Computed values

We ran r2SCAN+U on Ba2PbPuO6 (space group Fm-3m) and found that its shortest Pb–O bond length is 2.16 Å, its shortest Pu–O bond length is 2.19 Å and its shortest Ba–O bond length is 3.08 Å.